First-principles data

VMoN in P31m, #157, at the lattice parameters of TiMoN; HSE; density of states N(E) averaged over approximately E_F ± 0.2 eV: 0.557 states/eV per atom